We ran PBEsol on rescaled r2SCAN geometries on I at a vacancy trap on the Al sublattice of Al3Sc [Pm-3m, cubic] (remark: not checked against measurements; the small cell strains the interstitial, raising its energy) and found that its log10 of the vacancy-to-host-atom ratio at which half of the iodine is trapped at 100 °C is -57.5, its log10 of the vacancy-to-host-atom ratio at which half of the iodine is trapped at 400 °C is -31.9 and its log10 of the vacancy-to-host-atom ratio at which half of the iodine is trapped at 800 °C is -20.0.